Relaxed structures from a DFT study of the etch step *GaF + HF(g) → *GaF-F + H (on 1 O), where F is shared with In (HF splitting its H-F bond; once the site has reacted with 1 HF) on bare amorphous InGaZnO4

They can include metastable forms, forms that only their symmetry keeps from distorting, and reference structures, such as a clean host or a free molecule. Many lattices were held, and may come from another functional. Learned potentials proposed many of the starting structures, and made any amorphous part.

A slab (2 F, 12 Ga, 8 H, 12 In, 51 O and 12 Zn atoms), relaxed in r2SCAN+rVV10 with the first 49 atoms held:
97
Lattice="10.829 0 0 0.3179 10.7511 0 0 0 27.5" pbc="T T F"
H 6.159 1.301 6.038
H 9.985 6.903 6
O 6.706 1.677 6.732
H 1.831 8.44 6.737
O 10.09 6.826 6.95
O 8.868 9.608 7.05
H 6.772 5.285 7.134
O 2.513 8.651 7.381
H 3.297 10.146 7.561
Zn 3.717 7.121 7.902
Zn 6.086 3.032 8.03
O 6.423 4.947 7.963
O 2.601 5.678 8.016
In 7.698 0.346 8.124
Zn 0.766 6.134 8.088
Ga 9.493 8.29 8.071
O 3.888 10.652 8.162
O 5.386 7.717 8.442
O 4.489 2.702 9.114
O 0.259 7.92 9.051
O 1.716 3.176 9.243
Zn 1.709 9.127 9.236
Ga 4.83 9.322 9.173
O 7.258 2.042 9.269
In 2.622 1.39 9.402
H 9.552 5.044 9.396
O 10.501 5.272 9.447
O 6.345 10.305 9.376
O 8.415 7.617 9.45
In 3.377 4.463 9.578
In 6.727 6.307 9.645
O 9.246 10.389 9.787
O 0.994 0.127 9.881
O 3.435 8.629 10.243
In 5.629 1.426 10.6
O 8.09 4.944 10.619
O 4.987 5.459 10.582
Ga 10.218 0.599 10.681
O 9.913 2.411 10.734
Zn 8.079 2.971 10.749
In 10.23 7.105 10.838
In 7.68 9.351 10.783
In 0.573 3.853 10.89
O 3.678 0.929 11.12
O 2.184 5.177 11.183
Zn 4.381 7.154 11.381
O 6.287 7.765 11.385
O 6.467 2.804 11.964
Zn 2.419 8.977 11.968
O 0.587 8.516 11.881
O 6.554 0.071 12.007
O 10.395 5.467 12.164
O 8.835 8.283 12.191
O 1.538 2.382 12.343
Zn 5.607 4.548 12.337
Ga 8.657 4.969 12.429
O 9.954 0.355 12.579
Ga 2.945 1.229 12.767
O 3.25 7.341 12.914
Ga 7.111 7.524 13.142
Ga 10.226 9.271 13.078
O 7.116 5.644 13.19
In 2.226 5.473 13.253
O 2.803 10.277 13.321
O 8.922 3.343 13.367
In 6.401 1.245 13.646
In 10.716 2.216 13.591
O 4.137 4.58 13.66
O 4.336 1.685 13.899
O 5.768 8.441 14.235
F 0.794 6.752 14.309
Zn 3.859 8.484 14.403
O 0.851 4.171 14.458
O 8.335 7.891 14.576
O 6.474 2.987 14.941
Ga 4.62 3.283 14.889
O 10.669 9.615 14.881
Zn 1.847 10.449 15.045
Ga 8.159 3.612 15.064
O 7.515 10.73 15.176
O 0.979 1.467 15.255
Zn 9.071 0.164 15.399
Ga 7.02 8.974 15.505
O 8.929 5.131 15.725
O 9.135 2.091 15.758
Ga 10.897 5.329 15.807
O 2.586 8.862 15.782
Zn 0.906 8.064 15.883
In 1.902 3.156 16.085
Ga 8.634 6.977 16.191
H 9.841 2.413 16.36
O 3.838 3.072 16.487
O 1.895 5.385 16.461
O 10.426 6.958 16.675
F 10.862 3.62 17.031
O 7.391 8.023 17.025
H 2.043 5.673 17.369

A slab (2 F, 12 Ga, 8 H, 12 In, 51 O and 12 Zn atoms), relaxed in r2SCAN+rVV10 with the first 49 atoms held:
97
Lattice="10.829 0 0 0.3179 10.7511 0 0 0 27.5" pbc="T T F"
H 6.159 1.301 6.038
H 9.985 6.903 6
O 6.706 1.677 6.732
H 1.831 8.44 6.737
O 10.09 6.826 6.95
O 8.868 9.608 7.05
H 6.772 5.285 7.134
O 2.513 8.651 7.381
H 3.297 10.146 7.561
Zn 3.717 7.121 7.902
Zn 6.086 3.032 8.03
O 6.423 4.947 7.963
O 2.601 5.678 8.016
In 7.698 0.346 8.124
Zn 0.766 6.134 8.088
Ga 9.493 8.29 8.071
O 3.888 10.652 8.162
O 5.386 7.717 8.442
O 4.489 2.702 9.114
O 0.259 7.92 9.051
O 1.716 3.176 9.243
Zn 1.709 9.127 9.236
Ga 4.83 9.322 9.173
O 7.258 2.042 9.269
In 2.622 1.39 9.402
H 9.552 5.044 9.396
O 10.501 5.272 9.447
O 6.345 10.305 9.376
O 8.415 7.617 9.45
In 3.377 4.463 9.578
In 6.727 6.307 9.645
O 9.246 10.389 9.787
O 0.994 0.127 9.881
O 3.435 8.629 10.243
In 5.629 1.426 10.6
O 8.09 4.944 10.619
O 4.987 5.459 10.582
Ga 10.218 0.599 10.681
O 9.913 2.411 10.734
Zn 8.079 2.971 10.749
In 10.23 7.105 10.838
In 7.68 9.351 10.783
In 0.573 3.853 10.89
O 3.678 0.929 11.12
O 2.184 5.177 11.183
Zn 4.381 7.154 11.381
O 6.287 7.765 11.385
O 6.467 2.804 11.964
Zn 2.419 8.977 11.968
O 0.592 8.504 11.889
O 6.553 0.068 12.009
O 10.414 5.487 12.18
O 8.837 8.287 12.193
Zn 5.614 4.549 12.333
O 1.534 2.401 12.367
Ga 8.669 4.987 12.424
O 9.966 0.365 12.584
Ga 2.933 1.229 12.768
O 3.241 7.33 12.902
Ga 7.097 7.527 13.143
Ga 10.232 9.283 13.063
In 2.22 5.443 13.245
O 7.122 5.647 13.189
O 8.941 3.365 13.339
O 2.804 10.271 13.327
In 6.384 1.23 13.652
In 10.732 2.23 13.653
O 4.145 4.591 13.654
O 4.324 1.68 13.904
O 5.737 8.425 14.232
F 0.949 6.713 14.44
Zn 3.827 8.471 14.395
O 0.877 4.173 14.541
O 8.308 7.891 14.581
O 6.474 2.975 14.926
Ga 4.615 3.283 14.875
O 10.666 9.613 14.873
Ga 8.158 3.605 15.027
Zn 1.88 10.439 15.072
O 7.462 10.706 15.2
O 1.049 1.455 15.276
Zn 9.017 0.111 15.37
Ga 6.973 8.944 15.521
O 9.168 2.05 15.63
O 8.918 5.1 15.749
O 2.568 8.828 15.801
Ga 10.893 5.295 15.913
Zn 0.837 8.115 15.918
In 1.893 3.124 16.202
Ga 8.591 6.942 16.182
H 9.824 2.372 16.3
O 3.857 3.165 16.485
O 10.379 6.966 16.663
H 2.447 5.759 16.782
O 1.691 5.183 16.943
F 10.751 3.483 17.012
O 7.33 7.964 17.021
